Pd4CuBi (space group #12)
functional: r2SCAN meta-GGA
nearest-neighbour bond length d(Pd–Cu): 2.75 Å
nearest-neighbour bond length d(Pd–Bi): 2.78 Å

Ti3Ta2Nb3 (space group #71)
functional: r2SCAN meta-GGA
nearest-neighbour bond length d(Ta–Nb): 2.80 Å
nearest-neighbour bond length d(Ti–Nb): 2.82 Å

Fe2Pd8Zn (space group C2/m)
functional: r2SCAN meta-GGA
nearest-neighbour bond length d(Fe–Pd): 2.58 Å
nearest-neighbour bond length d(Pd–Zn): 2.62 Å

Li2Mg2RhPdZn2 (space group #115)
functional: r2SCAN meta-GGA
nearest-neighbour bond length d(Li–Zn): 2.64 Å
nearest-neighbour bond length d(Rh–Zn): 2.64 Å
nearest-neighbour bond length d(Li–Mg): 2.66 Å
nearest-neighbour bond length d(Mg–Pd): 2.68 Å

HfTiAs (space group #139)
functional: r2SCAN meta-GGA
shortest Ti–Ti bond length: 2.65 Å
nearest-neighbour bond length d(Ti–As): 2.68 Å
nearest-neighbour bond length d(Hf–As): 2.75 Å

LaIn2AlSe6 (space group #15)
functional: r²SCAN+rVV10
nearest-neighbour bond length d(Al–Se): 2.36 Å
nearest-neighbour bond length d(In–Se): 2.55 Å
nearest-neighbour bond length d(La–Se): 3.02 Å

RbNaCa2I6 (space group #146)
functional: r²SCAN+rVV10
nearest-neighbour bond length d(Ca–I): 3.09 Å
nearest-neighbour bond length d(Na–I): 3.26 Å
nearest-neighbour bond length d(Rb–I): 3.50 Å

Rb3CeNp3S8 (space group #166)
functional: r²SCAN+rVV10
nearest-neighbour bond length d(Np–S): 2.79 Å
nearest-neighbour bond length d(Ce–S): 2.81 Å
nearest-neighbour bond length d(Rb–S): 3.34 Å